PET-OMat-S (machine-learned potential) predicts that Sc5Ag4Sn in P4/mmm has an elastic stiffness c44 of 41.18 GPa and a ν (Hill average) of 0.374. MACE-MPA-0 (machine-learned potential) gives SbTiO3 in R3m an elastic stiffness c44 of 29.10 GPa, a ν (Hill average) of 0.338, a vL (polycrystal) of 5.205 km s⁻¹, a S-wave velocity of the polycrystalline material of 2.575 km s⁻¹ and an elastic Debye temperature θD of 358.4 K.